Calculated properties

graphite (C) (space group P6₃/mmc, hexagonal), neutral interstitial H, vs. pure elements, 36 atoms/cell by PET-OMat-S (machine-learned potential) (remark: doubtful: it includes the strain energy of another functional's geometry) → energy of formation 1.18 eV